DFT results

amorphous InGaZnO4 with a low mass density of 5.53 g cm⁻³, O atom (neighbours Ga at 1.84 Å (which has 4 O), Zn at 1.96 Å (4 O), In at 2.04 Å (4 O); 2.08 Å from the defect) at an O vacancy (charge +1; the missing O was bonded to 2 In and 1 Ga; nearest metals In at 2.0 Å, In at 2.2 Å, Ga at 2.8 Å, Zn at 3.8 Å and Zn at 4.0 Å) by LAK on r2SCAN geometries (remark: not checked against measurements; a learned potential made the glass; this form is never the stable one in HSE06) => A_iso(¹⁷O) -47.3 MHz, smallest-magnitude principal value of the ¹⁷O hyperfine tensor -38.1 MHz, intermediate-magnitude principal value of the ¹⁷O hyperfine tensor -38.3 MHz, principal ¹⁷O hyperfine coupling constant of largest magnitude -65.4 MHz